Task: estimate the DFT-r2SCAN result for Mg5Ag6Pb [Immm].
Answer: formation energy -0.1 eV/atom

Task: estimate the B1WC result for La4ScGa3O12 [P-1] (in the La4AlGa3O12 lattice).
Answer: theoretical band gap 6.0 eV

Q: What does DFT-PBEsol give for Ni3AuCu2Sn2 [Amm2]?
A: The density of states within about 0.2 eV of the Fermi level is 0.551 states/eV per atom.

Task: estimate the DFT-HSE06 result for ZrPd [P4/nmm] (on the lattice of NbPd).
Answer: bulk modulus 218 GPa

Task: estimate the MACE-MPA-0 (machine-learned potential) result for Pd6Co [C2/m].
Answer: formation energy 0.0 eV/atom

Q: What does DFT-r2SCAN give for MgSi2O5 [Cmcm]?
A: The hole mass (harmonic mean over directions) is 2.769 m_e.

Q: What does RPA@r²SCAN give for PtTi [P4/mmm] (remark: doubtful: it includes the strain energy of another functional's geometry)?
A: The energy relative to the P213 structure is -101.9 meV/atom.

Q: What does DFT-HSE06 give for MgCrCo2B4 [Pmmm]?
A: The density of states within about 0.2 eV of the Fermi level is 0.262 states/eV per atom.